Relaxed structures from a DFT study of Ti on Ge's site at the perfect screw dislocation in Ge (Fd-3m)

They can include metastable forms and reference structures, such as a clean host or a free molecule. Learned potentials proposed many of the starting structures, and made any amorphous part.

The defect in the dipole's cell (Ge575Ti), relaxed in r2SCAN:
576
Lattice="21.2816 -19.7002 2.0054 20.7081 19.7002 -2.014 0 0 16.0607" pbc="T T T"
Ge 30.178 10.24 -1.011
Ge 27.849 9.453 -0.782
Ge 13.865 6.918 -0.663
Ge 13.867 9.38 -0.732
Ge 25.531 6.181 -0.572
Ge 16.187 10.215 -0.585
Ge 23.177 10.282 -0.572
Ge 25.49 13.583 -0.611
Ge 18.554 6.141 -0.491
Ge 20.87 6.983 -0.483
Ge 20.858 9.443 -0.525
Ge 16.183 12.676 -0.549
Ge 23.167 12.745 -0.516
Ge 18.499 13.512 -0.47
Ge 18.588 3.683 -0.345
Ge 18.473 15.971 -0.329
Ge 20.779 16.823 -0.308
Ge 14.188 -0.473 0.05
Ge 16.446 0.382 -0.034
Ge 40.799 0.406 0.008
Ge 20.709 19.278 -0.049
Ge 27.916 -0.421 0.053
Ge 33.75 0.312 0.082
Ge 5.837 0.472 0.088
Ge 25.745 -3.674 0.409
Ge 14.113 -2.939 0.374
Ge 5.717 2.922 0.376
Ge 36.097 3.651 0.418
Ge 28.072 -2.855 0.557
Ge 33.789 2.791 0.568
Ge 8.05 3.677 0.63
Ge 11.826 -6.299 0.746
Ge 11.835 -3.878 0.668
Ge 30.221 0.166 0.717
Ge 8.049 6.158 0.73
Ge 30.474 -6.927 0.857
Ge 31.361 6.932 0.856
Ge 31.359 9.402 0.939
Ge 10.36 9.439 1.001
Ge 9.474 -6.996 1.081
Ge 29.033 6.141 1.144
Ge 10.362 6.967 1.086
Ge 32.767 -6.054 1.19
Ge 32.719 -3.533 1.214
Ge 29.046 3.673 1.18
Ge 12.69 10.234 1.217
Ge 26.682 10.275 1.27
Ge 26.677 12.746 1.342
Ge 7.063 -2.777 1.439
Ge 12.753 2.802 1.403
Ge 15.05 6.114 1.392
Ge 24.362 7.003 1.446
Ge 17.361 9.407 1.439
Ge 24.353 9.464 1.416
Ge 15.006 13.499 1.444
Ge 15.071 3.651 1.547
Ge 22.044 6.167 1.531
Ge 17.371 6.947 1.489
Ge 19.679 10.245 1.481
Ge 19.667 12.704 1.53
Ge 21.982 13.545 1.518
Ge 4.75 -3.647 1.563
Ge 35.082 -2.915 1.595
Ge 26.72 2.88 1.568
Ge 10.753 -0.568 1.676
Ge 19.761 2.858 1.698
Ge 22.069 3.706 1.669
Ge 21.948 16.003 1.667
Ge 26.639 0.431 1.934
Ge 17.537 -0.452 2.035
Ge 35.05 -0.468 1.973
Ge 24.376 -0.415 1.996
Ge 2.286 0.437 1.992
Ge 12.969 0.372 1.964
Ge 19.839 0.403 1.978
Ge 37.347 0.396 2.023
Ge 6.973 -0.341 2.118
Ge 20.042 -16.839 2.28
Ge 22.349 -15.985 2.301
Ge 22.232 -3.703 2.303
Ge 17.591 -2.91 2.278
Ge 24.54 -2.856 2.349
Ge 22.325 -13.526 2.435
Ge 19.956 -7 2.439
Ge 22.27 -6.159 2.449
Ge 15.284 -3.758 2.383
Ge 37.277 2.842 2.37
Ge 4.546 3.74 2.39
Ge 17.668 -12.757 2.48
Ge 24.639 -12.683 2.511
Ge 17.654 -10.298 2.529
Ge 24.638 -10.222 2.545
Ge 19.971 -9.458 2.485
Ge 15.298 -6.217 2.523
Ge 15.347 -13.59 2.576
Ge 26.96 -6.918 2.622
Ge 10.624 -2.895 2.614
Ge 12.984 -9.511 2.731
Ge 26.955 -9.376 2.685
Ge 12.986 -7.057 2.739
Ge 29.32 -3.645 2.7
Ge 32.56 3.644 2.679
Ge 29.299 -6.117 2.814
Ge 9.202 3.009 2.763
Ge 32.548 6.11 2.805
Ge 9.102 0.598 3.05
Ge 30.18 10.247 3.003
Ge 33.964 -7 3.2
Ge 8.3 -6.136 3.159
Ge 30.033 0.569 3.191
Ge 30.203 2.992 3.199
Ge 11.549 6.123 3.165
Ge 27.869 6.951 3.224
Ge 27.859 9.429 3.234
Ge 8.314 -3.66 3.283
Ge 31.641 -2.87 3.343
Ge 11.554 3.65 3.312
Ge 13.859 9.417 3.281
Ge 25.532 6.183 3.444
Ge 13.871 6.948 3.353
Ge 16.188 10.223 3.428
Ge 23.174 10.274 3.439
Ge 25.485 13.57 3.39
Ge 18.546 6.134 3.521
Ge 20.864 6.977 3.527
Ge 20.853 9.437 3.486
Ge 16.176 12.682 3.464
Ge 23.164 12.735 3.495
Ge 18.493 13.519 3.545
Ge 36.271 -3.743 3.593
Ge 3.544 -2.841 3.634
Ge 16.261 2.825 3.617
Ge 25.552 3.727 3.573
Ge 38.584 -2.905 3.701
Ge 23.241 2.886 3.695
Ge 18.575 3.673 3.665
Ge 18.467 15.978 3.689
Ge 20.774 16.826 3.713
Ge 27.886 -0.375 3.943
Ge 3.376 -0.396 3.989
Ge 20.996 -0.425 4.017
Ge 38.553 -0.45 3.97
Ge 16.306 0.376 3.988
Ge 23.278 0.433 3.985
Ge 40.849 0.404 4.009
Ge 20.7 19.279 4.005
Ge 13.988 -0.489 4.099
Ge 33.97 0.386 4.067
Ge 5.635 0.457 4.069
Ge 23.524 -16.809 4.281
Ge 18.88 -16.019 4.329
Ge 18.759 -3.732 4.303
Ge 21.064 -2.88 4.278
Ge 18.788 -6.19 4.44
Ge 25.732 -3.655 4.426
Ge 14.11 -2.939 4.388
Ge 31.774 -0.592 4.397
Ge 5.714 2.921 4.393
Ge 36.079 3.651 4.439
Ge 18.843 -13.561 4.466
Ge 25.81 -13.503 4.522
Ge 21.158 -12.718 4.455
Ge 21.144 -10.259 4.495
Ge 23.462 -9.419 4.537
Ge 16.474 -7.03 4.518
Ge 23.45 -6.959 4.484
Ge 14.17 -12.786 4.631
Ge 16.481 -9.49 4.553
Ge 25.768 -6.118 4.582
Ge 11.778 -3.693 4.643
Ge 28.048 -2.807 4.553
Ge 33.759 2.812 4.593
Ge 28.131 -12.685 4.695
Ge 14.165 -10.331 4.693
Ge 28.131 -10.228 4.709
Ge 11.78 -6.175 4.746
Ge 7.993 3.86 4.686
Ge 8.003 6.28 4.763
Ge 30.468 -6.984 4.889
Ge 31.358 6.951 4.878
Ge 30.459 -9.444 4.962
Ge 10.364 9.431 5.024
Ge 31.359 9.416 4.956
Ge 9.467 -6.982 5.102
Ge 10.357 6.971 5.098
Ge 32.823 -6.294 5.221
Ge 29.039 6.155 5.222
Ge 32.831 -3.877 5.291
Ge 29.032 3.687 5.315
Ge 12.695 10.209 5.274
Ge 26.671 10.284 5.271
Ge 7.073 -2.82 5.421
Ge 15.045 6.108 5.408
Ge 24.349 9.463 5.428
Ge 26.664 12.747 5.351
Ge 12.764 2.766 5.452
Ge 22.037 6.169 5.543
Ge 17.37 6.943 5.505
Ge 24.355 7.004 5.458
Ge 17.359 9.406 5.453
Ge 19.681 10.244 5.496
Ge 19.668 12.706 5.543
Ge 15.014 13.486 5.473
Ge 21.988 13.547 5.531
Ge 4.755 -3.668 5.566
Ge 35.107 -2.937 5.613
Ge 26.704 2.918 5.599
Ge 15.079 3.636 5.569
Ge 9.069 0.551 5.693
Ge 19.754 2.86 5.707
Ge 22.063 3.711 5.679
Ge 21.955 16.008 5.681
Ge 26.761 0.471 5.931
Ge 17.531 -0.454 6
Ge 35.186 -0.477 5.969
Ge 6.853 -0.39 5.984
Ge 24.463 -0.395 6.014
Ge 19.814 0.404 5.968
Ge 37.444 0.376 6.033
Ge 12.854 0.329 6.129
Ge 2.292 0.433 6.066
Ge 20.057 -16.842 6.295
Ge 22.36 -15.994 6.315
Ge 22.236 -3.693 6.323
Ge 17.583 -2.909 6.284
Ge 15.28 -3.76 6.402
Ge 24.545 -2.842 6.373
Ge 37.284 2.821 6.372
Ge 4.545 3.739 6.405
Ge 22.333 -13.534 6.45
Ge 17.665 -12.753 6.498
Ge 24.646 -12.692 6.528
Ge 17.653 -10.294 6.547
Ge 19.971 -9.454 6.503
Ge 19.957 -6.995 6.459
Ge 15.3 -6.218 6.53
Ge 22.272 -6.152 6.467
Ge 15.348 -13.59 6.601
Ge 24.634 -10.234 6.56
Ge 26.947 -6.956 6.629
Ge 9.202 2.876 6.633
Ge 12.98 -9.497 6.719
Ge 26.959 -9.42 6.694
Ge 12.979 -7.037 6.705
Ge 29.263 -3.675 6.681
Ge 32.512 3.64 6.713
Ge 29.271 -6.142 6.821
Ge 10.627 -3.023 6.777
Ge 32.529 6.113 6.825
Ge 31.732 -0.641 6.983
Ge 30.176 10.249 7.021
Ge 10.725 -0.613 7.062
Ge 8.281 -6.137 7.181
Ge 31.619 -3.05 7.22
Ge 11.529 6.115 7.178
Ge 27.833 7.03 7.232
Ge 27.841 9.477 7.245
Ge 33.979 -7.04 7.291
Ge 8.276 -3.665 7.33
Ge 30.19 2.88 7.324
Ge 11.513 3.64 7.299
Ge 13.865 9.381 7.313
Ge 13.865 6.919 7.374
Ge 16.187 10.212 7.449
Ge 25.493 13.574 7.414
Ge 18.556 6.142 7.539
Ge 25.521 6.197 7.46
Ge 20.873 6.982 7.547
Ge 20.859 9.442 7.504
Ge 23.18 10.28 7.456
Ge 16.181 12.672 7.488
Ge 23.168 12.742 7.513
Ge 36.278 -3.757 7.614
Ge 3.563 -2.846 7.641
Ge 16.284 2.833 7.643
Ge 25.53 3.742 7.601
Ge 18.497 13.512 7.565
Ge 38.581 -2.909 7.729
Ge 23.224 2.893 7.709
Ge 18.592 3.684 7.687
Ge 18.467 15.971 7.709
Ge 20.775 16.821 7.727
Ge 33.848 0.313 7.92
Ge 38.528 -0.458 8.029
Ge 3.515 -0.397 8.021
Ge 20.962 -0.422 8.015
Ge 27.818 -0.4 8.022
Ge 16.45 0.385 8
Ge 23.254 0.438 7.966
Ge 40.811 0.402 8.048
Ge 20.699 19.276 7.999
Ge 14.191 -0.471 8.081
Ge 5.835 0.469 8.122
Ge 30.029 0.559 8.237
Ge 23.521 -16.808 8.309
Ge 18.879 -16.021 8.337
Ge 18.75 -3.726 8.315
Ge 21.055 -2.876 8.29
Ge 25.737 -3.668 8.437
Ge 14.115 -2.936 8.405
Ge 5.716 2.92 8.409
Ge 36.074 3.623 8.435
Ge 18.846 -13.564 8.477
Ge 25.813 -13.503 8.548
Ge 21.159 -12.721 8.465
Ge 21.145 -10.263 8.509
Ge 16.465 -7.029 8.536
Ge 23.448 -6.963 8.499
Ge 18.78 -6.186 8.455
Ge 14.153 -12.774 8.646
Ge 16.476 -9.489 8.57
Ge 23.461 -9.422 8.551
Ge 25.767 -6.129 8.592
Ge 28.053 -2.827 8.581
Ge 33.759 2.754 8.559
Ge 14.149 -10.306 8.706
Ge 11.836 -3.875 8.699
Ge 8.049 3.673 8.663
Ge 28.125 -12.666 8.763
Ge 28.126 -10.213 8.756
Ge 11.828 -6.295 8.777
Ge 8.048 6.154 8.765
Ge 30.459 -6.975 8.9
Ge 31.356 6.967 8.901
Ge 30.462 -9.439 8.98
Ge 10.359 9.43 9.043
Ge 31.363 9.428 8.976
Ge 9.474 -6.99 9.111
Ge 10.362 6.961 9.122
Ge 32.781 -6.192 9.247
Ge 29.001 6.273 9.22
Ge 32.781 -3.732 9.327
Ge 28.988 3.855 9.28
Ge 12.688 10.222 9.278
Ge 26.68 10.282 9.308
Ge 12.755 2.803 9.435
Ge 15.051 6.116 9.428
Ge 24.352 9.469 9.45
Ge 26.677 12.751 9.375
Ge 7.064 -2.78 9.469
Ge 17.373 6.947 9.521
Ge 24.361 7.009 9.483
Ge 17.362 9.407 9.472
Ge 19.681 10.244 9.513
Ge 15.006 13.492 9.485
Ge 21.984 13.543 9.548
Ge 4.752 -3.653 9.591
Ge 35.099 -2.944 9.624
Ge 26.709 2.921 9.602
Ge 15.073 3.652 9.581
Ge 22.044 6.168 9.566
Ge 19.668 12.703 9.562
Ge 10.755 -0.567 9.705
Ge 19.766 2.86 9.734
Ge 22.074 3.709 9.71
Ge 21.948 16.001 9.699
Ge 34.976 -0.499 9.948
Ge 26.619 0.462 9.942
Ge 24.366 -0.397 10.023
Ge 2.279 0.434 10.033
Ge 12.971 0.373 9.996
Ge 19.843 0.406 10.024
Ge 37.293 0.366 10.041
Ge 17.541 -0.449 10.073
Ge 6.974 -0.343 10.15
Ge 20.045 -16.842 10.312
Ge 22.35 -15.987 10.333
Ge 22.231 -3.699 10.332
Ge 17.594 -2.908 10.311
Ge 15.287 -3.753 10.415
Ge 24.533 -2.842 10.375
Ge 37.261 2.818 10.388
Ge 4.545 3.74 10.423
Ge 22.325 -13.528 10.467
Ge 17.661 -12.766 10.508
Ge 24.638 -12.686 10.543
Ge 19.968 -9.461 10.516
Ge 19.955 -7.001 10.47
Ge 22.268 -6.156 10.48
Ge 15.34 -13.609 10.599
Ge 17.651 -10.304 10.559
Ge 24.634 -10.225 10.576
Ge 26.951 -6.925 10.649
Ge 15.302 -6.211 10.555
Ge 10.625 -2.893 10.645
Ge 26.95 -9.381 10.715
Ge 29.289 -3.66 10.709
Ge 32.554 3.633 10.685
Ge 12.988 -9.497 10.765
Ge 12.99 -7.046 10.771
Ge 29.285 -6.129 10.84
Ge 30.102 0.586 10.82
Ge 9.203 3.009 10.796
Ge 32.555 6.103 10.824
Ge 30.18 10.26 11.042
Ge 9.104 0.598 11.08
Ge 8.3 -6.134 11.191
Ge 30.203 2.983 11.184
Ge 11.55 6.122 11.201
Ge 33.964 -7.016 11.288
Ge 8.315 -3.658 11.314
Ge 31.611 -2.932 11.312
Ge 11.554 3.649 11.346
Ge 27.855 7.004 11.298
Ge 13.861 9.414 11.331
Ge 27.852 9.467 11.293
Ge 13.872 6.945 11.394
Ge 25.486 13.569 11.425
Ge 25.531 6.194 11.486
Ge 20.855 9.436 11.519
Ge 16.19 10.222 11.464
Ge 23.174 10.275 11.474
Ge 16.178 12.681 11.502
Ge 23.166 12.735 11.527
Ge 36.261 -3.751 11.641
Ge 16.264 2.823 11.649
Ge 25.562 3.737 11.62
Ge 18.547 6.134 11.554
Ge 20.865 6.977 11.561
Ge 18.494 13.519 11.578
Ge 38.57 -2.908 11.741
Ge 3.546 -2.845 11.663
Ge 23.252 2.891 11.739
Ge 18.578 3.674 11.699
Ge 18.464 15.98 11.723
Ge 20.772 16.826 11.743
Ge 27.991 -0.329 11.865
Ge 38.486 -0.454 12.017
Ge 3.38 -0.399 12.022
Ge 16.307 0.376 12.023
Ge 23.311 0.438 12.037
Ge 40.804 0.398 12.05
Ge 20.691 19.28 12.031
Ge 13.988 -0.487 12.132
Ge 21.02 -0.419 12.062
Ge 33.871 0.316 12.07
Ge 5.637 0.458 12.1
Ge 31.617 -0.651 12.229
Ge 23.522 -16.81 12.314
Ge 18.765 -3.729 12.335
Ge 21.072 -2.875 12.311
Ge 18.865 -16.03 12.353
Ge 25.746 -3.633 12.44
Ge 14.112 -2.937 12.42
Ge 5.715 2.922 12.425
Ge 18.838 -13.569 12.494
Ge 21.154 -12.721 12.485
Ge 21.145 -10.259 12.526
Ge 16.477 -7.029 12.549
Ge 23.456 -6.95 12.513
Ge 18.791 -6.188 12.471
Ge 36.072 3.632 12.457
Ge 25.811 -13.501 12.554
Ge 16.483 -9.489 12.583
Ge 23.464 -9.413 12.568
Ge 25.776 -6.099 12.608
Ge 28.057 -2.759 12.558
Ge 33.761 2.765 12.585
Ge 14.171 -12.788 12.652
Ge 28.131 -12.68 12.728
Ge 14.168 -10.332 12.721
Ge 28.132 -10.221 12.74
Ge 11.78 -3.689 12.675
Ge 7.994 3.864 12.717
Ge 11.783 -6.168 12.778
Ge 8.004 6.285 12.794
Ge 30.462 -6.969 12.922
Ge 31.37 6.945 12.898
Ge 30.457 -9.431 12.996
Ge 31.363 9.413 12.985
Ge 9.469 -6.972 13.138
Ge 10.358 6.98 13.129
Ge 10.364 9.443 13.055
Ge 29.062 6.13 13.25
Ge 32.793 -6.218 13.278
Ge 29.096 3.643 13.333
Ge 12.688 10.24 13.309
Ge 26.667 10.297 13.324
Ge 32.752 -3.776 13.373
Ge 15.049 6.1 13.44
Ge 26.662 12.757 13.395
Ge 7.074 -2.82 13.452
Ge 12.764 2.764 13.482
Ge 17.37 6.942 13.537
Ge 24.353 7.005 13.498
Ge 17.362 9.405 13.485
Ge 24.347 9.465 13.466
Ge 19.682 10.244 13.527
Ge 15.009 13.498 13.505
Ge 4.757 -3.668 13.597
Ge 26.751 2.916 13.632
Ge 15.08 3.63 13.6
Ge 22.037 6.169 13.578
Ge 19.672 12.706 13.573
Ge 21.99 13.549 13.561
Ge 35.071 -2.943 13.651
Ge 9.071 0.552 13.722
Ge 19.757 2.859 13.741
Ge 22.065 3.711 13.715
Ge 21.959 16.009 13.708
Ge 26.908 0.469 13.941
Ge 17.537 -0.455 14.033
Ge 35.039 -0.492 14.049
Ge 6.856 -0.39 14.013
Ge 19.822 0.404 14.003
Ge 24.564 -0.384 14.05
Ge 2.286 0.435 14.092
Ge 37.339 0.368 14.086
Ge 12.851 0.328 14.16
Ge 20.043 -16.845 14.324
Ge 22.352 -15.994 14.344
Ge 17.586 -2.91 14.315
Ge 15.282 -3.76 14.433
Ge 22.254 -3.685 14.353
Ge 24.57 -2.835 14.401
Ge 37.264 2.82 14.407
Ge 4.545 3.745 14.433
Ge 22.333 -13.531 14.48
Ge 17.66 -12.76 14.526
Ge 19.971 -9.454 14.533
Ge 19.962 -6.993 14.489
Ge 22.28 -6.146 14.497
Ge 15.342 -13.605 14.621
Ge 24.649 -12.681 14.557
Ge 17.653 -10.298 14.576
Ge 24.645 -10.218 14.589
Ge 15.302 -6.218 14.56
Ge 12.984 -9.498 14.747
Ge 26.973 -9.387 14.722
Ge 12.98 -7.038 14.734
Ge 26.974 -6.911 14.656
Ge 29.321 -3.563 14.677
Ge 9.203 2.877 14.662
Ge 32.565 3.604 14.721
Ge 29.3 -6.058 14.843
Ge 10.626 -3.022 14.808
Ti 31.631 0.142 14.767
Ge 32.539 6.094 14.838
Ge 10.723 -0.612 15.094
Ge 8.28 -6.133 15.216
Ge 31.583 -2.514 15.168
Ge 11.529 6.117 15.205
Ge 33.963 -6.996 15.327
Ge 30.304 2.611 15.257
Ge 11.513 3.642 15.328
Ge 27.852 6.993 15.259
Ge 8.276 -3.662 15.363
Ge 36.265 -3.745 15.648
Ge 25.548 3.723 15.627
Ge 3.565 -2.844 15.67
Ge 16.282 2.829 15.673
Ge 23.236 2.888 15.739
Ge 38.573 -2.907 15.76
Ge 38.511 -0.453 16.045
Ge 3.519 -0.394 16.043
Ge 20.988 -0.422 16.04
Ge 23.295 0.431 15.985
Ge 23.519 -16.805 16.337
Ge 18.756 -3.725 16.345
Ge 21.064 -2.876 16.319
Ge 18.867 -16.028 16.366
Ge 18.839 -13.569 16.506
Ge 21.154 -12.724 16.494
Ge 21.145 -10.264 16.538
Ge 23.452 -6.964 16.528
Ge 18.782 -6.185 16.485
Ge 25.817 -13.495 16.576
Ge 16.476 -9.491 16.599
Ge 23.462 -9.422 16.58
Ge 16.466 -7.031 16.565
Ge 25.773 -6.131 16.624
Ge 14.161 -12.784 16.67
Ge 14.149 -10.313 16.733
Ge 28.129 -12.651 16.791
Ge 28.135 -10.193 16.783
Ge 30.469 -9.403 17.005
